β-Si3N4 (0001) with surface densities of 6.0 nm⁻² for NH2 and 6.0 nm⁻² for NH, Cl atom (bonded to In; one of 3 alike) of intact adsorbed InCl3, at a coverage of 0.67/nm² by r²SCAN ΔSCF on r²SCAN+rVV10 geometries (remark: not checked against measurements) → Cl 2p3/2 CLS vs. In-bonded Cl in gas-phase InCl3 -3.00 eV, initial-state term of ΔE_B(Cl 2p3/2) relative to Cl attached to In in InCl3 gas -2.09 eV, Cl 2p3/2 final-state shift (screening part only) vs. In-bonded Cl in InCl3(g) -0.91 eV
O(2×1)/Mo(110) with threefold-hollow adsorption at θ_O = 0.5, Cl atom (in Cl3Si; bonded to Si; one of 3 alike) of reacted SiCl4 (split into Cl3Si (on O) and Cl (on Mo)), at a coverage of 0.89/nm² by r²SCAN ΔSCF on r²SCAN+rVV10 geometries (remark: not checked against measurements; other products may be lower) → Cl 2p3/2 XPS chemical shift referenced to Cl bonded to Si in the free SiCl4 molecule after addition of the adsorbate-free surface's work function -1.33 eV, initial-state part of BE(Cl 2p3/2) + Φ(adsorbate-free surface) − BE(2p3/2 of Si-bonded Cl in SiCl4 gas) 0.35 eV, final-state contribution to the Cl 2p3/2 core-level shift relative to Cl bonded to Si in gas-phase SiCl4, with the work function of the adsorbate-free surface added -1.68 eV
a-HfO2 functionalized with OH at 6.7 groups/nm², Cl atom (bonded to Si, and to Hf of the surface) of intact adsorbed SiMe3Cl, at a coverage of 0.84/nm² by HSE06 ΔSCF on r²SCAN+rVV10 geometries (remark: not checked against measurements; one small patch, and a learned potential made the glass) → chemical shift ΔE_b of the Cl 2p3/2 photoelectron line against Si-bonded Cl in trimethylsilyl chloride vapour -0.65 eV
hydroxylated α-cristobalite SiO2(101) (single silanols, 4.9 OH/nm²), Cl atom (in Cl2HSi; bonded to Si; one of 2 alike) of the adsorbed product of the step O-H* + SiHCl3 → O-SiHCl2* + HCl, at a coverage of 0.61/nm² by HSE06 ΔSCF on r²SCAN+rVV10 geometries (remark: not checked against measurements; the product may have lower forms) → Cl 2p3/2 CLS vs. Si-bonded Cl in gas-phase SiHCl3 -0.13 eV
clean Co(0001), Cl atom (in AlCl; bonded to Al) of reacted AlCl3 (split into AlCl (on Co) and 2 × Cl (on Co)), at a coverage of 1.19/nm² by PBEsol ΔSCF on r²SCAN+rVV10 geometries (remark: not checked against measurements; other products may be lower) → Cl 2p3/2 XPS chemical shift referenced to Cl bonded to Al in the free AlCl3 molecule after addition of the adsorbate-free surface's work function -2.44 eV
fluorine-passivated Si(100)-2×1 surface with a single F on every dimer atom, Cl atom (in Cl3Zr; bonded to Zr; one of 3 alike) of reacted ZrCl4 (split into Cl3FZr (with F from the slab, on F) and Cl (on Si)), at a coverage of 0.85/nm² by PBEsol ΔSCF on r²SCAN+rVV10 geometries (remark: not checked against measurements; other products may be lower) → Cl 2p3/2 CLS vs. Zr-bonded Cl in gas-phase ZrCl4 -1.35 eV
clean Ir(111), Cl atom (bonded to 3 Ir of the surface) of reacted MoOCl4 (split into Cl3MoO (on Ir) and Cl (on Ir)), at a coverage of 0.98/nm² by r²SCAN ΔSCF on r²SCAN+rVV10 geometries (remark: not checked against measurements; other products may be lower) → Cl 2p3/2 XPS chemical shift referenced to Cl bonded to Mo in the free MoOCl4 molecule after addition of the adsorbate-free surface's work function -1.51 eV, initial-state part of BE(Cl 2p3/2) + Φ(adsorbate-free surface) − BE(2p3/2 of Mo-bonded Cl in MoOCl4 gas) 1.34 eV, final-state contribution to the Cl 2p3/2 core-level shift relative to Cl bonded to Mo in gas-phase MoOCl4, with the work function of the adsorbate-free surface added -2.85 eV
hydroxyl-covered wurtzite-type ZnO(0001) bearing 5.6 bridge-bonded OH groups per square nanometer, Cl atom (in ClMoO2; bonded to Mo, and to Zn of the surface) of the adsorbed product of the step O-H* + MoO2Cl2 → O-MoO2Cl* + HCl, at a coverage of 0.92/nm² by HSE06 ΔSCF on r²SCAN+rVV10 geometries (remark: not checked against measurements; the slab has an unscreened polarization field; the product may have lower forms) → Cl 2p3/2 CLS vs. Mo-bonded Cl in gas-phase MoO2Cl2 -4.83 eV
bare Pnma-NiSi(010) (shortest cell edge along b), Cl atom (in Cl4Mo; bonded to Mo, and to 2 Ni of the surface) of reacted MoCl5 (split into Cl4Mo (on Ni and Si) and Cl (on Si)), at a coverage of 0.89/nm² by PBEsol ΔSCF on r²SCAN+rVV10 geometries (remark: not checked against measurements; the thin slab distorts; the surface is metastable, as it has a lower form; other products may be lower) → Cl 2p3/2 XPS chemical shift referenced to Cl bonded to H in the free HCl molecule after addition of the adsorbate-free surface's work function -4.14 eV
Ru(0001) with one hcp-bound O atom per four top-layer Ru atoms (2×2 periodicity), Cl atom (bonded to Si, and to Ru of the surface; Cl-Si 2.20 Å, Cl-surface Ru 2.56 Å) of intact adsorbed Si2Cl6, at a coverage of 0.99/nm² by r²SCAN ΔSCF on r²SCAN+rVV10 geometries (remark: not checked against measurements; at best metastable, as a reacted form is lower) → Cl 2p3/2 XPS chemical shift referenced to Cl bonded to Si in the free Si2Cl6 molecule after addition of the adsorbate-free surface's work function -2.20 eV, initial-state part of BE(Cl 2p3/2) + Φ(adsorbate-free surface) − BE(2p3/2 of Si-bonded Cl in Si2Cl6 gas) 0.39 eV, final-state contribution to the Cl 2p3/2 core-level shift relative to Cl bonded to Si in gas-phase Si2Cl6, with the work function of the adsorbate-free surface added -2.59 eV
OH-terminated AlN(0001) with H2O replacing OH on one in four of the top Al atoms, Cl atom (no bond to the surface; accepting 3 H bonds from O) of reacted HfCl4 (split into Cl3Hf (on O) and Cl (with no bond to the surface)), at a coverage of 1.00/nm² by PBEsol ΔSCF on r²SCAN+rVV10 geometries (remark: not checked against measurements; the slab has an unscreened polarization field; the surface is metastable, as it has a lower form; other products may be lower) → Cl 2p3/2 CLS vs. Hf-bonded Cl in gas-phase HfCl4 -3.89 eV
a-Al2O3 with F coverage of 7.2 nm⁻², Cl atom (in Cl3Hf; bonded to Hf; Cl-Hf 2.32 Å; one of 2 alike) of reacted HfCl4 (split into Cl3Hf (on F and O) and Cl (on Al)), at a coverage of 0.90/nm² by HSE06 ΔSCF on r²SCAN+rVV10 geometries (remark: not checked against measurements; one small patch, and a learned potential made the glass; the surface is metastable, as it has a lower form; other products may be lower) → Cl 2p3/2 CLS vs. Hf-bonded Cl in gas-phase HfCl4 -1.08 eV
bare Cu(111), Cl atom (in Cl3MoO; bonded to Mo, and to Cu of the surface; one of 2 alike) of the adsorbed product of the step MoOCl4 → MoOCl3* + Cl*, coverage 1.14 per nm² by r²SCAN ΔSCF on r²SCAN+rVV10 geometries (remark: not checked against measurements; may be in another magnetic state; the product may have lower forms) → Cl 2p3/2 XPS chemical shift referenced to Cl bonded to Mo in the free MoOCl4 molecule after addition of the adsorbate-free surface's work function -2.68 eV, initial-state part of BE(Cl 2p3/2) + Φ(adsorbate-free surface) − BE(2p3/2 of Mo-bonded Cl in MoOCl4 gas) -0.48 eV, final-state contribution to the Cl 2p3/2 core-level shift relative to Cl bonded to Mo in gas-phase MoOCl4, with the work function of the adsorbate-free surface added -2.20 eV
clean C54 TiSi2(001) surface, Cl atom (in ClMoO2; bonded to Mo, and to Ti of the surface) of reacted MoO2Cl2 (split into ClMoO2 (on Si and Ti) and Cl (on Ti)), at a coverage of 0.64/nm² by PBEsol ΔSCF on r²SCAN+rVV10 geometries (remark: not checked against measurements; the thin slab distorts; the surface is metastable, as it has a lower form; other products may be lower) → Cl 2p3/2 XPS chemical shift referenced to Cl bonded to Mo in the free MoO2Cl2 molecule after addition of the adsorbate-free surface's work function -3.54 eV
bare RuAl(110) surface, Cl atom (bonded to Al and 2 Ru of the surface; one of 2 alike) of reacted SOCl2 (split into OS (on Al and Ru) and 2 × Cl (on Al and Ru)), at a coverage of 1.00/nm² by r²SCAN ΔSCF on r²SCAN+rVV10 geometries (remark: not checked against measurements; other products may be lower) → Cl 2p3/2 XPS chemical shift referenced to Cl bonded to S in the free SOCl2 molecule after addition of the adsorbate-free surface's work function -2.85 eV, initial-state part of BE(Cl 2p3/2) + Φ(adsorbate-free surface) − BE(2p3/2 of S-bonded Cl in SOCl2 gas) -0.07 eV, final-state contribution to the Cl 2p3/2 core-level shift relative to Cl bonded to S in gas-phase SOCl2, with the work function of the adsorbate-free surface added -2.78 eV
bare W(110), Cl atom (in Cl3MoO; bonded to Mo, and to 2 W of the surface) of the adsorbed product of the step MoOCl4 → MoOCl3* + Cl*, coverage 0.88 per nm² by r²SCAN ΔSCF on r²SCAN+rVV10 geometries (remark: not checked against measurements; not fully relaxed in its magnetic state; the product may have lower forms) → Cl 2p3/2 XPS chemical shift referenced to Cl bonded to Mo in the free MoOCl4 molecule after addition of the adsorbate-free surface's work function -1.70 eV, initial-state part of BE(Cl 2p3/2) + Φ(adsorbate-free surface) − BE(2p3/2 of Mo-bonded Cl in MoOCl4 gas) 0.60 eV, final-state contribution to the Cl 2p3/2 core-level shift relative to Cl bonded to Mo in gas-phase MoOCl4, with the work function of the adsorbate-free surface added -2.30 eV